Computed values

PBEsol run on CdH2 [Fm-3m], (111) face, 11.7 Å thin film (remark: doubtful: the cells may differ in a second way, such as a distortion that only some of them made, so their differences needn't come from the stated change) finished: electron work function = 4.2 eV
LDA run on PdPtS2, (100) film, about 9 Å thick ({101} on the underlying tetragonal axes), with Te for the outermost S finished: electron work function = 5.1 eV
PBE run on W3S5Te, neutral W vacancy (VW) (next to 6 S) in a sheet, supercell of 27 atoms (remark: doubtful) finished: electron work function = 4.6 eV
LDA run on ordered Zr0.5Ti0.5Si2 [F222], (110) face, 8.5 Å thin film finished: electron work function = 4.2 eV
LDA run on LaSe, (110) slab, thickness ≈ 8 Å finished: electron work function = 2.8 eV
PBEsol run on B32 NaTl, (001) face, 9.6 Å thin film finished: electron work function = 2.9 eV
r2SCAN run on 4H(b)-TaSe2, 2D sheet, 3L finished: electron work function = 4.8 eV
PBEsol run on pyrite-type NiS2 [Pa-3], (001) face, 5.5 Å thin film finished: electron work function = 5.1 eV
PBE run on CoNiGe2Si2 [R-3m], (11-20) face, 5.8 Å thin film finished: electron work function = 4.7 eV
PBEsol run on TaAl [Cmmm], (010) surface, 14.8 Å film finished: electron work function = 4.2 eV
PBEsol run on MoGeSi [I4mm], (110) face, 4.6 Å thin film finished: electron work function = 4.3 eV
PBE run on alpha-NiS [P63/mmc], (11-20) face, 3.4 Å thin film finished: electron work function = 4.9 eV